Simulation summary

- amorphous HfO2 surface with an OH density of 6.7 nm⁻², reaction O-[C3H9Si]* + ZrCp(NMe2)3 → O-Zr(C5H5)(NMe2)2* + [C3H9Si]NMe2 (ZrCp(NMe2)3 = (cyclopentadienyl)tris(dimethylamido)zirconium) at a full inhibitor layer of (dimethylamino)trimethylsilane (bound by SiMe3(NMe2) + H* → SiC3H9* + C2H7N; 2.5 per nm²), less one molecule per cell,, slab cell with a surface area of 1.19 nm²: rev-vdW-DF2//r2SCAN+rVV10 (remark: not checked against measurements; from a constrained structure, not a true saddle; one patch of a glass that a learned potential made) transition-state energy referenced to the reactants at infinite separation 0.92 eV, activation energy Ea referenced to the adsorbed state 1.90 eV
- TiN(100) (clean surface), reaction [C2H6N]* + RuCpEt(CO)2 → [C2H6N]Ru(C5H5)Et(CO)* + CO (RuCpEt(CO)2 = dicarbonyl(cyclopentadienyl)(ethyl)ruthenium) at a full inhibitor layer of bis(dimethylamino)dimethylsilane (bound by SiMe2(NMe2)2 → SiC4H12N* + C2H6N*; 1.1 per nm²), less one molecule per cell,, slab cell with a surface area of 1.78 nm²: optB88-vdW//r2SCAN+rVV10 (remark: not checked against measurements; an unconfirmed saddle) transition-state energy referenced to the reactants at infinite separation 1.19 eV, activation energy Ea referenced to the adsorbed state 2.27 eV
- clean W(110), reaction [C4H9S]* + HfCp2Me2 → Me* + [C4H9S]Hf(C5H5)2Me (HfCp2Me2 = bis(cyclopentadienyl)dimethylhafnium) at a full inhibitor layer of butanethiol (bound by BuSH → C4H9S* + ½ H2; 6.1 per nm²), slab cell with a surface area of 1.48 nm²: r2SCAN+rVV10 (remark: not checked against measurements; from a constrained structure, not a true saddle) transition-state energy referenced to the reactants at infinite separation 7.88 eV, activation energy Ea referenced to the adsorbed state 8.32 eV
- clean Ru(0001), reaction HfCp(NMe2)3 → Hf(C5H5)(NMe2)2* + NMe2* (HfCp(NMe2)3 = (cyclopentadienyl)tris(dimethylamido)hafnium) at a full inhibitor layer of butyltrihydroxysilane (bound by Si(nBu)(OH)3 → SiC4H11O3* + ½ H2; 5.1 per nm²), less one molecule per cell,, slab cell with a surface area of 1.57 nm²: optB88-vdW//r2SCAN+rVV10 (remark: not checked against measurements; from a constrained structure, not a true saddle; the reference layer relaxed to a lower form) transition-state energy referenced to the reactants at infinite separation 4.52 eV, activation energy Ea referenced to the adsorbed state 5.46 eV, transition-state destabilization by the inhibitor (positive if raised), inhibited minus uninhibited surface at their respective best sites 6.22 eV